gas-phase BH2(OH) fragmentation yielding BH2 and OH; B2GP-PLYP-D3(BJ)//ωB97X-D3(BJ) (remark: not checked against measurements); D_0: 6.41 eV
gas-phase dissociation GeMe(NH2) → GeMe + NH2; ωB97M-V//ωB97X-D3(BJ) (remark: not checked against measurements); D_0: 3.76 eV